First-principles data

We ran GFN1-xTB (tight binding) on AlGa₃P₄ (space group #215) and found that its energy of mixing from AlP and GaP in the F-43m structure is -34.49 meV/atom.